RPBE gives a 2D slab of PbSnS₂ (lead tin sulfide) (-0.75% in-plane biaxial strain) a calculated bandgap energy of 1.44 eV.
HSE06 predicts that rhombohedral lutetium chromite (space group #167) has a calculated bandgap energy of 4.56 eV.
PBEsol+D3(BJ) gives rhombohedral CaLa₂SnO₆ (calcium lanthanum tin oxide) (space group #148) (under an applied pressure of 3 GPa) a calculated bandgap energy of 4.26 eV.
LDA predicts that anatase HfO2 (space group I41/amd) has a calculated bandgap energy of 4.19 eV. When HfO2 (phase not stated) is measured, the band gap is 5.8 eV (approximate).
HSE06@PBE gives cubic ordered Al₀.₇₅Ga₀.₂₅P (space group #215) (biaxial ε_∥ = +1.6%, (111) plane) a calculated bandgap energy of 2.19 eV.
PBEsol gives hexagonal intermetallic IrCo₇ (space group #187) a calculated bandgap energy of 0.00 eV.
LDA gives D03 W₃Ta a calculated bandgap energy of 0.00 eV.
PBE0 gives tetragonal Sc₃InAl₂N₆ (scandium indium aluminum nitride) (space group #99) (under biaxial strain of +1.6% in the (001) plane, other dimensions fixed) a calculated bandgap energy of 2.28 eV.
PBE+rVV10L gives Pd (space group Im-3m) a calculated bandgap energy of 0.00 eV. In the lab, Pd (phase not stated) shows a band gap of 0 eV (a metal, no gap).
PBE predicts that rhombohedral Li₂TaNbO₆ (lithium tantalum niobium oxide) (space group #146) (biaxial ε_∥ = +0.75%, (0001) plane) has a calculated bandgap energy of 3.51 eV.
PBE gives hexagonal Laves phase Fe₂Hf (uniaxially strained by +2.25% along [0001], zero transverse strain) a calculated bandgap energy of 0.00 eV.
GLLB-SC predicts that monoclinic AlGaScY₂N₅ (space group #8) (uniaxially strained by +1.5% along [100], zero transverse strain) has a calculated bandgap energy of 2.62 eV.
HSE06 predicts that Cs2VPbBr6 (space group Fm-3m) has a calculated bandgap energy of 3.08 eV.
r2SCAN predicts that orthorhombic HfTaN₂ (hafnium tantalum nitride) (space group #38) (under uniaxial strain of +1% in the [001] direction) has a calculated bandgap energy of 0.00 eV.
HSE06@PBE gives soda niter (sodium nitrate) (under biaxial strain of +2.4% in the (0001) plane, other dimensions fixed) a calculated bandgap energy of 5.20 eV.
MS2 predicts that tetragonal GeSnSSe (space group #123) has a calculated bandgap energy of 0.00 eV.